wurtzite Al0.67Sc0.33N(0001) film sandwiched between two Mo(110) electrodes under short-circuit boundary conditions, 8 cation planes thick, ordered alloy with zigzag chains of the rarer cation, bcc Mo strained to fit the film, single domain, with Ti in place of the metal of the electrode's first plane at its top interface, polarized toward the top interface by r2SCAN+rVV10 (remark: not checked against measurements; an interface reacted) => ΔSBH_n (top interface, relative to unmodified) -0.57 eV